Simulation summary

[HISS] Au3Ag2Zn2 (001) (C2/m, #12), 12.6 Å thick film (remark: doubtful): density of states within about 0.2 eV of the Fermi level = 0.260 states/eV per atom